Calculated properties

CaC8O4F4·4H2O (space group P21/m) by r²SCAN+rVV10 shifted to the HSE06 gap -> long-wavelength refractive index 1.68, optical dielectric constant 2.83, real part of the complex refractive index at 589 nm 1.72, long-wavelength Δn 0.242, birefringence (λ = 589 nm) 0.275, reciprocal dispersive power 27
ZnNiCr4O8 (space group Cm, no. 8) by r²SCAN+U -> net spin moment 0.00 μ_B/atom
C15H16O2S (space group P-1, no. 2) by r²SCAN+rVV10 -> mean atomic volume 9.0 Å³/atom
Rb2PbGeO4 (space group Pmmn, no. 59) by r2SCAN meta-GGA -> E above hull 25 meV atom⁻¹, cohesive energy of the solid 4.15 eV/atom, D_calc 5.54 g/cm³, formation energy with SOC -1.675 eV/atom
Ti3Ir2Zn (space group P4/mmm) by r2SCAN meta-GGA -> worst-axis resistivity scaling figure of merit ρ0 × λ 19.6 ×10⁻¹⁶ Ω m²
Sr3Mg2Bi4 (space group C2/m, no. 12) by r²SCAN+rVV10 -> N(EF) including spin-orbit coupling 0.18 per eV per atom
CsRbMoSeS2 (space group C2/m, no. 12) by r²SCAN+rVV10 -> E above hull 31 meV atom⁻¹, cohesive energy of the solid 3.87 eV/atom, D_calc 3.83 g/cm³
Ca2Mg(BO3)2 (space group R-3m, no. 166) by r2SCAN meta-GGA -> mean Bader atomic volume of calcium 12.1 Å^3, mean Bader atomic volume of magnesium 4.4 Å^3, mean Bader atomic volume of boron 1.5 Å^3, mean Bader atomic volume of oxygen 14.1 Å^3
Li2MnSiO4 (space group Pc, no. 7) by r²SCAN+U shifted to the HSE06 gap -> index of refraction at 589 nm almost perpendicular to the ab-plane 1.68, refractive index n along [010] at λ = 589 nm 1.69, index of refraction at 589 nm along a principal axis tilted 5° from a 1.69
BaScMg4 (space group F-43m, no. 216) by r2SCAN meta-GGA -> interband part of Im ε(ω) at a photon energy of 3 eV 14, interband part of Im ε(ω) at a photon energy of 5 eV 1.8
FrNpS2 (space group P63/mmc, no. 194) by r²SCAN+rVV10 -> mn* parallel to the (001) plane 0.45 m_e, me* along c 0.60 m_e
Sc3Co8Sn (space group P3m1, no. 156) by r2SCAN meta-GGA -> mean Bader atomic volume of scandium 10.5 Å^3, mean Bader atomic volume of cobalt 14.3 Å^3, mean Bader atomic volume of tin 19.6 Å^3
L12 HfPt3 (space group Pm-3m, no. 221) by r2SCAN meta-GGA -> mean Bader atomic volume of hafnium 11.4 Å^3, mean Bader atomic volume of platinum 17.6 Å^3
Ga8Ge (space group Fmmm, no. 69) by r2SCAN meta-GGA -> CIELAB lightness L* 95, colour parameter a* 0.00, colour coordinate b* 0.00, chroma in the CIE L*a*b* colour space 1
Tl3Sr2BiO8 (space group R3m) by r2SCAN meta-GGA -> effective mass of holes in the a–b plane 2.9 m_e, hole effective mass along the c axis 0.64 m_e
La3Re2O10 (space group C2/m, no. 12) by r2SCAN meta-GGA -> Bader partial charge averaged over La sites 2.23 e, Bader partial charge averaged over Re sites 2.58 e, Bader partial charge averaged over O sites -1.19 e
PdPtB (space group Pmn21, no. 31) by r2SCAN meta-GGA -> principal component of the electric field gradient at the palladium site -5.66 ×10²¹ V/m², Pd quadrupolar asymmetry parameter ηQ 0.84, absolute value of the nuclear quadrupole coupling constant of palladium 90.3 MHz, position of the highest-frequency peak in the palladium NQR spectrum 24.5 MHz, principal component of the electric field gradient at the boron site -0.47 ×10²¹ V/m², B quadrupolar asymmetry parameter ηQ 0.99
CrMn2AlC (space group P4/mmm, no. 123) by r2SCAN meta-GGA -> carbon 2p occupation number per atom 3.5, C 2p-band center vs. EF (occupied states) -4.69 eV
Ca2MnPd4As3 (space group P-4m2, no. 115) by r2SCAN meta-GGA -> arsenic 4p occupation number per atom 4.0, As 4p-band center vs. EF (occupied states) -3.76 eV
RbFeZrSe3 (space group P21/m, no. 11) by HSE06 hybrid DFT -> theoretical bandgap energy 0.92 eV
CoPt3O6 (space group Cmmm, no. 65) by r²SCAN+U -> theoretical smallest direct gap 0.52 eV, theoretical Eg^SOC 0.47 eV
CaCuZn6 (space group P4/mmm) by r2SCAN meta-GGA -> free-carrier plasma energy without interband screening 6.96 eV, unscreened plasma energy (minimum over polarisation directions) 6.09 eV, first (lowest) plasmon energy 11.55 eV, plasmonic quality factor −ε1/ε2 at 633 nm 2.3, solar absorptance αs (opaque) 18 %, visible transmittance T_vis at a film thickness of 10 nm 32 %
Y2IrGe (space group P21/m) by r2SCAN meta-GGA -> yttrium 4d occupation number per atom 2.0, Y 4d-band center vs. EF (occupied states) -2.06 eV, iridium 5d occupation number per atom 8.1, Ir 5d-band center vs. EF (occupied states) -2.41 eV, germanium 4s occupation number per atom 1.4, Ge 4s-band center vs. EF (occupied states) -8.59 eV
matlockite-type BaBrF (space group P4/nmm) by r²SCAN+rVV10 -> mn* parallel to the (001) plane 0.42 m_e, me* along c 0.92 m_e